Computed values

At the PET-OMat-S (machine-learned potential) level, W2Rh4CuNi in P4/mmm, no. 123 (1/1 SL) shows a GH of 114.9 GPa, a polycrystalline Young's modulus (Hill) of 300.4 GPa, a ν_VRH of 0.307, a polycrystalline longitudinal sound velocity of 5.516 km/s, a transverse sound velocity vt of the polycrystalline aggregate of 2.911 km/s and an elastic Debye temperature θD of 404.0 K.
At the DFT-HSE06 level, In8TeSeS2 in Pmm2, no. 25 (1/1 SL) shows a ΔEf of -0.28 eV atom⁻¹.
At the DFT-r2SCAN level, ZnCdAs4 in F222, no. 22 (1/1 SL) shows a calculated energy band gap of 0.72 eV.
According to HISS, Au2MnRhS4 in P2, no. 3 (1/1 SL) (remark: doubtful: the cell isn't fully relaxed) has a total magnetic moment per atom of 0.50 Bohr magnetons per atom.
According to HSE06+D3, an atomically thin sheet of Sb2SSe2 has a calculated minimum vertical band gap of 1.207 eV.
According to OFR2, HfZrTi2Te8 in P21/m (2 + 2 superlattice) (remark: doubtful: it includes the strain energy of another functional's geometry) has a ΔEf of -0.86 eV atom⁻¹.
According to DFT-PBEsol, InAu2Bi in Amm2 has a D(E) averaged from about 0.4 eV below to about 0.4 eV above EF of 0.384 states/eV per atom.
According to PET-OMat-S (machine-learned potential), TiRhNi4 in F-43m, no. 216 has a ν_VRH of 0.295, a polycrystalline longitudinal sound velocity of 6.057 km/s, a transverse sound velocity vt of the polycrystalline aggregate of 3.267 km/s and an elastic Debye temperature θD of 473.0 K.